Calculations on a Ga atom (neighbours O at 1.81, 1.84, 1.89, 2.01 and 2.34 Å; nearest metal Zn at 2.86 Å; 4.71 Å from the defect) at an O vacancy (charge +1; the missing O was bonded to 2 Ga and 1 Zn; nearest metals Ga at 1.4 Å, Ga at 1.8 Å, Zn at 2.6 Å, Ga at 3.5 Å and Zn at 3.6 Å) in amorphous oxide of Ga and Zn in the atomic ratio 2:1 with DFT-r2SCAN (remark: not checked against measurements; a learned potential made the glass; this method's Ga and In couplings were 30 to 70% too small in two measured radicals; the isotropic part lacks core polarization; this form is never the stable one in HSE06) yield a ⁶⁹Ga isotropic hyperfine coupling constant of 67.4 MHz, a principal hyperfine parameter Aii(⁶⁹Ga), smallest by absolute value of 64.0 MHz, an intermediate-magnitude ⁶⁹Ga A-tensor principal component of 64.1 MHz and a ⁶⁹Ga HFC tensor principal value of greatest magnitude of 74.2 MHz. Calculations on the gas-phase reaction ZnH(OH) → Zn(OH) + H with ωB97M-V//PBE0-D3(BJ) yield a bond dissociation enthalpy at 298 K of 344.1 kJ mol⁻¹, a Gibbs energy change on reaction at 298 K and 1 bar of 310 kJ mol⁻¹, a Gibbs energy change on reaction at 500 K and 1 bar of 286 kJ mol⁻¹ and a Gibbs energy change on reaction at 700 K and 1 bar of 262 kJ mol⁻¹.